{"formula": "α-Ge3N4", "case": "valence-band holes", "xc": "r2SCAN + SOC", "highest power factor normalised by the relaxation time at 300 K [×10¹⁰ W/(m K² s)]": 16, "highest power factor normalised by the relaxation time at 600 K [×10¹⁰ W/(m K² s)]": 21, "highest power factor normalised by the relaxation time at 900 K [×10¹⁰ W/(m K² s)]": 22}
{"formula": "ZnIn2Te4", "sg": "P-42m", "case": "holes", "xc": "r2SCAN + SOC", "remark": "The undoped crystal's own electrons and holes change the coefficient by 10 μV/K or more up to 10¹⁸ per cm³ at 900 K, and the second set's often at heavier doping and lower temperature too. Those values hang on the gap, and on giving electrons and holes the same relaxation time. r2SCAN usually makes a gap too narrow. HSE06 gives these bands a gap of 1.23 eV", "(S²σ/τ)_max at T = 300 K subject to abs(S) ≥ 100 μV/K [×10¹⁰ W/(m K² s)]": 5.3, "(S²σ/τ)_max at T = 600 K subject to abs(S) ≥ 100 μV/K [×10¹⁰ W/(m K² s)]": 21}
{"formula": "MnGaIrO6", "sg": "C2/c", "case": "at 300 K", "xc": "r2SCAN+U", "cubic force at classical thermal amplitudes (% of harmonic)": 15, "four-phonon scattering as a percentage of all scattering of heat-carrying phonons": 4, "percentage of κ_lat carried by phonon coherences": 3}
{"formula": "Zr4Fe4Si7", "sg": "I4/mmm", "xc": "r2SCAN", "average self-force constant of Zr [N/m]": 198, "average self-force constant of Fe [N/m]": 205, "average self-force constant of Si [N/m]": 162}
{"formula": "MnIn2AlS6", "sg": "C2/c", "xc": "r2SCAN and PBEsol+U", "electronic contribution to the dielectric constant": 11.8, "lattice contribution to the static dielectric constant": 8.92, "refractive index (RI)": 3.43, "n_max − n_min": 0.603, "normal-incidence reflectance below the band gap": 0.301, "electronic part of the polarisability (αel) [Å³ per formula unit]": 39.6}
{"formula": "Sc2SbSe", "sg": "Pmmn", "xc": "r2SCAN", "ħω_p [eV]": 3.3, "rms Fermi velocity [×10⁶ m/s]": 0.47, "ħω_ln [meV]": 20, "α²F(ω)/ω-weighted RMS phonon energy [meV]": 22, "Eliashberg function moment 2∫ω α²F(ω) dω [meV²]": 100, "phonon energy ħω where cumulative λ(ω) reaches λ/2 [meV]": 24}
{"formula": "AgSiBO4", "sg": "I-4", "xc": "r2SCAN", "average phonon frequency of the Ag atoms [cm⁻¹]": 98, "average phonon frequency of the Si atoms [cm⁻¹]": 590, "average phonon frequency of the B atoms [cm⁻¹]": 801, "average phonon frequency of the O atoms [cm⁻¹]": 541}
{"formula": "SrMn3(PO4)3", "sg": "Imma", "case": "at 600 K", "xc": "r2SCAN+U", "frequency at which the normalised accumulated lattice thermal conductivity for 100 nm crystallites reaches 50% [cm⁻¹]": 72, "frequency at which the normalised accumulated lattice thermal conductivity for 100 nm crystallites reaches 90% [cm⁻¹]": 371}